Computed values

Calculations on Al1 W1 (P-6m2, hexagonal) with GGA-PBE (remark: without LO-TO splitting) yield a maximum zone-center phonon frequency (no LO-TO splitting) of 365 1/cm.
With MACE-MPA-0 (machine-learned potential), we obtain for Fe3 Ni1 Pt1 Ru1 (P3m1, trigonal) (remark: not the ground state) an E_f of 0.05 eV per atom.
Calculations on S4 Ti1 Zr1 (Pmmn, orthorhombic) with r²SCAN yield a CBM effective mass of 1.23 m_e.
With LDA, we obtain for Ag5 Cu1 Sn6 (P-3m1, trigonal) ((0001) plane strained biaxially by -1.5%, remaining dimensions unchanged) a near-Fermi-level density of states (DOS, window half-width ≈ 0.4 eV) of 0.327 states/eV per atom and a mean biaxial stress (tension positive) of -3.242 GPa.
Calculations on an isolated sheet of S1 Se1 Sn1 with HSE03 yield a theoretical band gap of 1.51 eV.
With GGA-PBE, we obtain for Al2 Pb1 (Immm, orthorhombic) an E_f of 0.23 eV per atom.
Calculations on Hf2S3Se (P3m1) with PBE+D3(BJ) yield a hole eff. mass (directional harmonic avg.) of 0.295 m_e, an isotropic shear modulus μ (Hill approximation) of 27.65 GPa, a Young's modulus (Voigt–Reuss–Hill average) of 66.88 GPa, a C11 of 137.1 GPa and a C12 of 25.49 GPa.
With optB88-vdW, we obtain for Hf1 O4 Zr1 (I-4m2, tetragonal) (+1.5% isotropic strain within the (001) plane) a CBM effective mass of 0.63 m_e.
Calculations on titanium orthosilicate (C2, monoclinic) (+1% isotropic strain within the (001) plane) with GGA-PBEsol yield a lattice parameter a of 5.654 Å, a length of lattice vector b of 9.793 Å, a c of 8.992 Å, a theoretical density of 1.867 g cm⁻³, an average nearest-neighbour interatomic distance of 1.670 Å and a shortest Ti nearest-neighbour distance of 1.800 Å.
Calculations on Hf1 N4 Nb2 Ti1 (Pmm2, orthorhombic) with GGA-PBE yield a near-Fermi-level density of states (DOS, window half-width ≈ 0.2 eV) of 0.432 states/eV per atom.
With WC, we obtain for cubic scandium nitride a polycrystalline Poisson's ratio ν (Hill average) of 0.188, a longitudinal wave speed cL in a polycrystal of 9.965 km/s, a transverse acoustic velocity vT in polycrystalline form of 6.177 km/s and a θD^el of 906.9 K. Experiment gives it a Debye temperature of 721 K.
Calculations on O6 Ru1 Sn1 Sr2 (I4/m, tetragonal) (+0.8% isotropic strain within the (001) plane) with GGA-PBEsol yield a net magnetic moment μ of 0.20 Bohr magnetons per atom.